Computed values

* LiTaTe2 (No. 194): hybrid DFT (HSE06) density 8.242 g/cm³, mean distance to the nearest neighbour 2.816 Å, lattice constant a 3.735 Å, lattice constant c 14.78 Å, mean distance from the Ta site to its 6 nearest neighbours 2.791 Å
* AgCu2 (No. 140): DFT (PBEsol) density 8.891 g/cm³, mean distance to the nearest neighbour 2.444 Å, lattice constant a 5.641 Å, lattice constant c 5.516 Å, mean distance from the Cu site to its 15 nearest neighbours 2.938 Å
* Mo2GeN (No. 194): DFT (r2SCAN) density 9.089 g/cm³, mean distance to the nearest neighbour 2.290 Å, lattice constant a 2.933 Å, lattice constant c 13.66 Å, mean distance from the Mo site to its 3 nearest neighbours 2.161 Å
* HfNb2C2N (No. 156): DFT (r2SCAN) density 9.710 g/cm³, mean distance to the nearest neighbour 2.227 Å, lattice constant a 3.195 Å, lattice constant c 7.784 Å, mean distance from the Nb site to its 6 nearest neighbours 2.255 Å
* ZnCdGe2P3As (No. 1): DFT (r2SCAN) density 4.673 g/cm³, mean distance to the nearest neighbour 2.377 Å, lattice constant a 5.634 Å, lattice constant b 5.663 Å, lattice constant c 6.749 Å, mean distance from the Ge site to its 4 nearest neighbours 2.365 Å
* CuPO4 (No. 82): DFT (r2SCAN) density 3.694 g/cm³, mean distance to the nearest neighbour 1.590 Å, lattice constant a 5.515 Å, lattice constant c 4.685 Å, mean distance from the P site to its 4 nearest neighbours 1.540 Å
* rock-salt GaN, ε_[001] = +2%, uniaxial: DFT (r2SCAN) density 7.321 g/cm³, mean distance to the nearest neighbour 2.099 Å, shortest distance from N to its first shell of neighbours 2.099 Å, longest distance from N to its first shell of neighbours 2.155 Å, mean transverse strain -0.613 % [experiment: unstrained GaN (hexagonal, P63mc): density = 6.1 g/cm³ (293 K)]
* CuZn2Si (No. 25): DFT (r2SCAN) density 6.764 g/cm³, mean distance to the nearest neighbour 2.590 Å, lattice constant a 2.595 Å, lattice constant b 4.283 Å, lattice constant c 4.912 Å, mean distance from the Si site to its 12 nearest neighbours 2.683 Å